DFT results

Cd2OS (space group I-42d), holes by HSE06+SOC => maximum PF/τ at 300 K with a Seebeck coefficient of at least 100 μV/K in magnitude 7.6 ×10¹⁰ W/(m K² s)
intermetallic Ti8IrSn2 (space group Immm, No. 71), 193Ir Mössbauer spectrum by r²SCAN => QS(Ir) 4.07 mm/s, principal component of the electric field gradient at the iridium site 26.3 ×10²¹ V/m², quadrupole asymmetry parameter for iridium 0.11
ScAu2Zn2 (space group I4/mmm), 197Au Mössbauer spectrum by r²SCAN => QS(Au) -3.02 mm/s, principal component of the electric field gradient at the gold site -28.5 ×10²¹ V/m², quadrupole asymmetry parameter for gold 0.00
SmZn2 (space group Imma) by r²SCAN => formation energy from the elements -0.42 eV atom⁻¹
W3Te2S4 (space group P3m1, No. 156) by r2SCAN+rVV10 => DOS at the Fermi level 0.07 per eV per atom, bare Sommerfeld coefficient 1.44 mJ/(mol K²)
intermetallic SrCaSn (space group Pnma, No. 62), B at the Sn position by HSE06 => acceptor ionization energy (0/-1) 0.39 eV, (0/-1) thermodynamic transition level below the conduction band edge 0.29 eV
zinc-blende Ge0.5Si0.5 (space group F-43m, No. 216), Si self-interstitial by HSE06 (remark: further charges may be stable) => (+2/0) thermodynamic transition level above the valence band edge 0.44 eV, (+2/0) thermodynamic transition level below the conduction band edge 0.66 eV
niobium molybdenum oxide Nb2MoO8 (space group P1, No. 1), Tm at the Nb position, Wyckoff position 1a (0.37, 0.13, 0.26) by r2SCAN with HSE06 band edges (remark: 4f levels left out) => (+2/+1) thermodynamic transition level above the valence band edge 0.50 eV
lanthanum gold aluminum silicide La2Au5Al8Si2 (space group Cmmm, No. 65) by r²SCAN => quadrupole asymmetry parameter for lanthanum 0.02
cobalt gold telluride CoAuTe2 (space group R-3m, No. 166), 197Au Mössbauer spectrum by r²SCAN => QS(Au) -4.33 mm/s, principal component of the electric field gradient at the gold site -40.8 ×10²¹ V/m², quadrupole asymmetry parameter for gold 0.00
manganese tetraphosphide (space group Cc, No. 9), As at the P position, 4a site at x = 0.2, y = 0.25, z = 0.44, growth conditions giving the lowest defect formation energy by r2SCAN with HSE06 band edges => defect formation energy at the valence band maximum (q = 0) 0.27 eV
Ba3SiO (space group Pnma) by r2SCAN+SOC (remark: The undoped crystal's own electrons and holes change the coefficient by 10 μV/K or more up to 10¹⁹ per cm³ at 600 K and up to 10²⁰ at 900 K, and the second set's often at heavier doping and lower temperature too. Those values hang on the gap, and on giving electrons and holes the same relaxation time. r2SCAN usually makes a gap too narrow) => Seebeck coefficient S of the undoped material at 900 K -15 uV/K